{"formula": "Cu2SiSe3", "sg": "Cc", "case": "-0.8% biaxial strain in the (010) plane", "xc": "r²SCAN", "distance from copper to the furthest atom in its first coordination sphere [Å]": 2.445, "strain component in the direction normal to (010) [%]": 0.598}
{"formula": "Cd2SnS3", "sg": "C2/m", "case": "C2/m site ordering", "xc": "MACE-MPA-0 (machine-learned potential)", "modulus of rigidity (Hill average) [GPa]": 20.78, "Young's modulus E in the Hill approximation [GPa]": 56.15, "highest Γ-point phonon frequency of the simulation cell [cm^-1]": 240.3, "energy relative to the Immm ordering [meV/atom]": -2.842, "VRH Poisson's ratio": 0.351, "longitudinal wave velocity of the polycrystalline aggregate [km s⁻¹]": 4.079}
{"formula": "CoMn", "sg": "P3m1", "xc": "PBEsol+DMFT", "theoretical Eg [eV]": 0.00}
{"formula": "Ta2TiSiC4", "sg": "P3m1", "case": "P3m1 order with 30% unlike pairs", "xc": "HSE", "remark": "doubtful: it includes the strain energy of another functional's geometry", "ΔHf [eV atom⁻¹]": -0.11}
{"formula": "BaYO6I", "sg": "P312", "xc": "r²SCAN", "V/N [Å^3/atom]": 16.8}
{"formula": "BaYAlO4", "sg": "I4mm", "xc": "SevenNet-l3i5 (machine-learned potential)", "ΔHf [eV atom⁻¹]": -3.04}
{"formula": "MnCdAl2", "sg": "I4/mmm", "xc": "GGA-PBEsol", "remark": "not the ground state", "min. optical phonon freq. at Γ (imag. as negative) [cm^-1]": 108.1}
{"formula": "Hf2TaTiO8", "sg": "C222", "xc": "DFT-LDA", "remark": "doubtful: it includes the strain energy of another functional's geometry", "ΔHf [eV atom⁻¹]": -3.67}
{"formula": "ordered Ge1.5Si1.5N4", "sg": "R3", "case": "biaxially strained by -0.75% in the (0001) plane", "xc": "PET-MAD-S 1.6+D3(BJ) (machine-learned potential)", "E_strained − E_unstrained [meV/atom]": 2.062, "direction-averaged in-plane stress σip (positive for tension) [GPa]": -4.318}
{"formula": "ordered BaZn0.5Mg0.5", "sg": "Imm2", "xc": "HSE", "V/N [Å^3/atom]": 37.4}
{"formula": "NbRuSi", "sg": "P-62m", "case": "in the HfRuSi lattice", "experiment": "unstrained NbRuSi (TiFeSi type, oI36, Ima2): band gap = 0 eV (a metal, no gap)", "xc": "HSE", "theoretical Eg [eV]": 0.00}
{"formula": "RuCoNi2", "sg": "Imm2", "xc": "PET-OMat-S (machine-learned potential)", "V/N [Å^3/atom]": 11.7}
{"formula": "NiIn5", "sg": "I4/mcm", "case": "-1.5% biaxial strain in the (001) plane", "xc": "PET-OMat-S (machine-learned potential)", "V/N [Å^3/atom]": 22.6}
{"formula": "H4NiO2F2", "sg": "C2/m", "xc": "LDA+U", "largest atomic spin magnetic moment [Bohr magnetons]": 1.718}
{"formula": "YIr2P2", "sg": "P4/nmm", "xc": "GGA-PBEsol", "V/N [Å^3/atom]": 15.8}
{"formula": "ordered Pb3Zn2Se2Te0.5S2.5", "sg": "Pm", "xc": "PET-MAD-S 1.6 (machine-learned potential)", "remark": "without LO-TO splitting", "highest optical phonon frequency at Γ [cm^-1]": 297}
{"formula": "Hf2Si3N5", "sg": "I4/mmm", "xc": "r²SCAN", "ΔHf [eV atom⁻¹]": -0.68}
{"formula": "Ti3Ga7", "sg": "C2/m", "xc": "MACE-MPA-0 (machine-learned potential)", "remark": "without LO-TO splitting", "highest optical phonon frequency at Γ [cm^-1]": 241}
{"formula": "WGeO4", "sg": "P4/mmm", "case": "P = 12 GPa", "xc": "PET-MAD-S 1.6 (machine-learned potential)", "V/N [Å^3/atom]": 9.2}
{"formula": "Y3Pd2Al", "sg": "P4/mmm", "xc": "HISS", "DOS near EF (about ±0.2 eV) [states/eV per atom]": 0.466}
{"formula": "Zr3NiGe2Si2", "sg": "Pmm2", "case": "at 20 GPa", "xc": "GGA-PBEsol", "DOS near EF (about ±0.2 eV) [states/eV per atom]": 0.379}
{"formula": "CaScPd2As2", "sg": "P-3m1", "case": "in the CaLaPd2As2 lattice", "xc": "GGA-PBEsol", "DOS near EF (about ±0.2 eV) [states/eV per atom]": 0.555}
{"formula": "Ag2Bi2ZrO4Se2", "sg": "I4/mmm", "case": "biaxially strained by -0.75% in the (001) plane", "xc": "GGA-PBEsol", "remark": "doubtful", "extinction coefficient κ (λ = 589 nm)": 0.707}
{"formula": "Mg2CuAlS4", "sg": "I-42m", "xc": "HSE", "V/N [Å^3/atom]": 20.6}
{"formula": "Ba2TlPCl2", "sg": "P-6m2", "case": "-1.5% [1-100] uniaxial strain", "xc": "r²SCAN", "unit cell dimension a [Å]": 4.455, "cell parameter along the c axis [Å]": 11.97, "crystal density [g/cm3]": 4.638, "⟨dNN⟩ [Å]": 3.197, "shortest P–X distance (X in the first shell) [Å]": 3.149, "distance from phosphorus to the furthest atom in its first coordination sphere [Å]": 3.157}
{"formula": "LaZnAl2Si", "sg": "I4mm", "xc": "optB86b-vdW", "remark": "doubtful: it includes the strain energy of another functional's geometry", "ΔHf [eV atom⁻¹]": -0.47}
{"formula": "K2InBiI6", "sg": "R3", "xc": "GGA-PBEsol", "Debye temperature ΘD from the average sound velocity [K]": 93.31}
{"formula": "C14H9I", "sg": "Pnma", "case": "at 1.5 GPa", "xc": "rVV10", "remark": "doubtful: two programs disagree under rVV10", "directionally averaged hole effective mass (harmonic mean) [mₑ]": 2.203}
{"formula": "ZrTaNb", "sg": "P3m1", "case": "biaxially strained by -2.4% in the (0001) plane", "xc": "r²SCAN", "strain component in the direction normal to (0001) [%]": 2.696}
{"formula": "PdAuAg2Bi6", "sg": "P2", "xc": "GGA-PBEsol", "DOS near EF (about ±0.2 eV) [states/eV per atom]": 0.424}
{"formula": "Fe4Pd3Ni", "sg": "I4/mmm", "case": "biaxially strained by -1.6% in the (001) plane", "xc": "SevenNet-l3i5 (machine-learned potential)", "E_strained − E_unstrained [meV/atom]": 5.158, "direction-averaged in-plane stress σip (positive for tension) [GPa]": -4.096}
{"formula": "ordered In0.8Al0.2Sb", "sg": "Cm", "xc": "SG4", "ΔHf [eV atom⁻¹]": -0.02}